{"compound": "α-alumina", "system": "zinc-for-aluminum substitution (ZnAl), charge 0, spin 1/2, about C1 symmetry", "method": "r2SCAN on HSE06 geometries", "integrated spin density summed over all Al sites [electrons]": -0.01, "integrated spin density summed over all O sites [electrons]": 0.87, "integrated spin density summed over all Zn sites [electrons]": 0.14}
{"compound": "wurtzite aluminum nitride", "space_group": "P63mc", "system": "carbon-for-nitrogen substitution (CN), charge +1, spin 1, about C1 symmetry", "method": "hybrid DFT (HSE06)", "integrated spin density summed over all Al sites [electrons]": 0.21, "integrated spin density summed over all C sites [electrons]": 1.24, "integrated spin density summed over all N sites [electrons]": 0.54}